Task: estimate the optB86b-vdW on r2SCAN geometries result for dissolved Ga in TiSi2 [Fddd] (rich limits set by the pure elements or spontaneous vacancies, ignoring other compounds) (remark: the same calculation in r2SCAN missed its lab check).
Answer: equilibrium E_a for Si-vacancy-assisted diffusion from the ground-state site, Ti-rich 2.21 eV and equilibrium E_a for Si-vacancy-assisted diffusion from the ground-state site, Si-rich 3.03 eV

Q: What does optB86b-vdW on r2SCAN geometries give for aluminum impurity atoms dissolved in nickel monosilicide [Pnma] (rich limits set by the pure elements or spontaneous vacancies, ignoring other compounds) (remark: the same calculation in r2SCAN missed its lab check; this route is in doubt)?
A: The equilibrium E_a for Si-vacancy-assisted diffusion from the ground-state site, Ni-rich is 2.24 eV and the equilibrium E_a for Si-vacancy-assisted diffusion from the ground-state site, Si-rich is 3.22 eV.

Q: What does DFT-r2SCAN give for dissolved Zn in TaSi2 [P6222] (rich limits set by the pure elements or spontaneous vacancies, ignoring other compounds) (remark: this method missed its lab check)?
A: The equilibrium E_a for Si-vacancy-assisted diffusion from the ground-state site, Ta-rich is 2.18 eV and the equilibrium E_a for Si-vacancy-assisted diffusion from the ground-state site, Si-rich is 2.87 eV.

Q: What does RPBE on r2SCAN geometries give for magnesium impurity atoms dissolved in cobalt disilicide [Fm-3m] (rich limits set by the pure elements or spontaneous vacancies, ignoring other compounds) (remark: the same calculation in r2SCAN missed its lab check; this route is in doubt)?
A: The equilibrium E_a for Si-vacancy-assisted diffusion from the ground-state site, Co-rich is 2.76 eV and the equilibrium E_a for Si-vacancy-assisted diffusion from the ground-state site, Si-rich is 3.38 eV.

Q: What does DFT-r2SCAN give for tin impurity atoms dissolved in tungsten disilicide [I4/mmm] (rich limits set by the pure elements or spontaneous vacancies, ignoring other compounds) (remark: this method missed its lab check; may not be converged with the cell's size; this route is in doubt)?
A: The equilibrium E_a for Si-vacancy-assisted diffusion from the ground-state site, W-rich is 1.92 eV and the equilibrium E_a for Si-vacancy-assisted diffusion from the ground-state site, Si-rich is 2.39 eV.

Q: What does RPBE on r2SCAN geometries give for tin impurity atoms dissolved in molybdenum disilicide [I4/mmm] (rich limits set by the pure elements or spontaneous vacancies, ignoring other compounds) (remark: the same calculation in r2SCAN missed its lab check; may not be converged with the cell's size; this route is in doubt)?
A: The equilibrium E_a for Si-vacancy-assisted diffusion from the ground-state site, Mo-rich is 1.74 eV and the equilibrium E_a for Si-vacancy-assisted diffusion from the ground-state site, Si-rich is 2.43 eV.